{"formula": "(110) ZnPd₂V surface", "sg": "#123", "case": "3.9 Å thick film", "xc": "GGA-PBEsol", "surface energy [J/m2]": 2.03}
{"formula": "AgPd₃La₂Ge₄", "sg": "#115", "case": "V_Pd (q = 0) defect (4-fold site), 30 atoms per supercell", "xc": "r²SCAN", "density of states within about 0.4 eV of the Fermi level [states/eV per atom]": 0.453}
{"formula": "InZnSc₆", "sg": "#123", "case": "V_In (q = 0) defect, 32 atoms per supercell", "xc": "r2SCAN+SOC", "density of states within about 0.4 eV of the Fermi level [states/eV per atom]": 1.405}
{"formula": "InPd₃Mg₄", "sg": "#123", "xc": "TM", "density of states within about 0.4 eV of the Fermi level [states/eV per atom]": 0.345}
{"formula": "PtHf₃Se₈", "sg": "#12", "case": "V_Hf (q = 0) defect (site 1 of 2), 36 atoms per supercell", "xc": "HSE06+D3(BJ)", "calculated gap between filled and empty levels [eV]": 0.624}
{"formula": "orpiment (arsenic trisulfide)", "sg": "#14", "case": "Br_S defect (site 1 of 3), dopant: Br, 4.17%", "expt.": "undoped As2S3 (monoclinic, P21/c): band gap 2.5 eV", "xc": "HSE06+D3(BJ)", "calculated widest gap near the Fermi level [eV]": 1.706, "calculated gap between filled and empty levels [eV]": 0.000}
{"formula": "Cu₄PdMn", "sg": "#216", "case": "Re_Mn defect, sublattice concentration 1/4", "xc": "r²SCAN", "substitution energy [eV]": 2.02}
{"formula": "V3W6Cr2", "sg": "C2/m", "xc": "GGA-PBEsol", "calculated band gap [eV]": 0.00}